First-principles data

Calculations on an O atom (bonded to 3 In and 1 Ga; 2.97 Å from the defect) at an O vacancy holding one H (charge +1; as H on metal; the missing O was bonded to 3 In and 1 Zn; nearest metals Zn at 2.1 Å, In at 2.1 Å, In at 2.6 Å, In at 2.8 Å and Ga at 3.0 Å) in amorphous InGaZnO4 with DFT (r2SCAN) (remark: such values missed their lab check; a learned potential made the glass; the structure isn't a minimum in HSE06) yield a quadrupole coupling C_Q of ¹⁷O of 3.19 MHz and a field-gradient asymmetry η of 0.66.

Calculations on the reaction O-H* + Mo(NtBu)2(NMe2)2 → O-Mo(NtBu)2(NMe2)* + HNMe2 (Mo(NtBu)2(NMe2)2 = bis(tert-butylimido)bis(dimethylamido)molybdenum) on amorphous TiO2 with 4.1×10¹⁴ OH/cm² (surface cell area 1.46 nm², p = 10 Pa) with transition-state theory on rev-vdW-DF2//r²SCAN+rVV10 (remark: this method missed its lab check on sticking probabilities; a lower path may exist; one patch of a glass that a learned potential made; with estimated vibrations) yield a log10 of the net rate per site in s⁻¹, ignoring competing reactions (150 °C) of 4.1, a log10 of the net rate per site in s⁻¹, ignoring competing reactions (250 °C) of 3.4, a log10 of the net rate per site in s⁻¹, ignoring competing reactions (350 °C) of 2.0 and a log10 of the net rate per site in s⁻¹, ignoring competing reactions (450 °C) of 0.9.

Calculations on PH2 adsorbed on Si-terminated NiSi2(111) with r²SCAN+rVV10//rev-vdW-DF2 (remark: the same calculation in rev-vdW-DF2 missed its lab check) yield a formation energy (against PH3(g) and H2(g)) of -0.86 eV.

With rev-vdW-DF2//r²SCAN+rVV10, we obtain for the reaction CH3(g) + H* → CH4(g) (abstraction by a radical) at a surface C atom on hydrogen-covered 4H-SiC(000-1) (A = 0.98 nm² per surface cell) (remark: not checked against measurements) an adsorption energy before reaction (negative if bound) of -0.12 eV, a reaction energy (from the separated reactants to the separated products) of -0.37 eV, a reaction energy (from the separated reactants to the adsorbed products, before desorption) of -0.51 eV and a desorption energy of the gaseous product of 0.14 eV.